Task: estimate the GGA-PBEsol result for In3GaAl2N6 (P3m1, trigonal).
Answer: CBM effective mass 0.11 m_e

Task: estimate the MS2 result for LiCuIn2Se4 (I-4, tetragonal) ((001) biaxial strain, ε = -1%).
Answer: CBM effective mass 0.12 m_e

Task: estimate the GGA-PBEsol result for fluorite TiO2.
Answer: CBM effective mass 0.68 m_e
In the lab, TiO2 (anatase, I41/amd) shows an electron mass of 1 m_e (approximate).

Q: What does GGA-PBEsol give for ordered Sn0.5Si0.5O2 (C2/m, monoclinic)?
A: The CBM effective mass is 0.29 m_e.